Simulation summary

Au on Si's site next to interstitial F in diamond cubic Si (Fd-3m) (charge +1, Cs but nearly C3v symmetry, local vibrational mode: the only one found about its light atoms, mainly a stretch of Si-F) was studied in r2SCAN meta-GGA (remark: further local modes may be missing), where its ²⁸Si→³⁰Si isotope shift of the harmonic frequency for one Si atom 1.62 Å from the defect's F equals -10.3 cm⁻¹.